Calculated properties

Janus SnSSe (space group P3m1), +3% uniaxial strain along [11-20] by LDA -> volume 23.2 Å3/atom
BeCd2S2Se (space group Imm2) by PBEsol -> electron band mass 0.16 m_0
RbLaSnBr6 (space group P312) by HSE03 -> calculated direct gap E_g,dir 4.085 eV
Sc3SeS2 (space group Cmcm) by r2SCAN+rVV10 (remark: doubtful: it includes the strain energy of another functional's geometry) -> alloy formation enthalpy from the P63/mmc parent compounds ScS and ScSe 10.42 meV/atom
Hf2NbV5S12 (space group P1) by PBEsol -> transverse acoustic velocity v_T in polycrystalline form 2.876 km/s, Debye temperature (elastic) 357.4 K
Rb2PdAsP (space group P21/m) by r2SCAN (remark: doubtful) -> m_h* (harmonic average over directions) 0.767 m_0
NbTiC2 (space group P4/mmm), lattice fixed to that of ZrTiC2 by r2SCAN -> electrical resistivity at 300 K 32.2 μΩ cm
CaScS2 (space group P4/mmm), lattice fixed to that of CaYS2 by TM -> calculated bandgap 0.00 eV